Calculated properties

LiSbSe2 in P3m1 by DFT-PBEsol -> hole eff. mass (directional harmonic avg.) 0.070 mₑ
orthorhombic AlB$_{5}$As$_{6}$ in Amm2, orthorhombic by PBE+D3(BJ) -> crystallographic density D$_{x}$ 3.902 g/cm³, average nearest-neighbor distance ⟨d$_{NN}$⟩ 1.984 Å, lattice parameter a 7.105 Å, lattice constant b 3.461 Å, length of lattice vector c 18.36 Å, mean distance between the As site and its first-shell neighbors 1.981 Å
HfZr2NbO8 in Cm by SevenNet-0 (machine-learned potential) -> E$_{form}$ -3.2 eV/atom
rhombohedral BaSrNCl in R3m, rhombohedral by DFT-PBE -> lowest optical phonon frequency at Γ (imaginary shown as negative) 78.31 cm^-1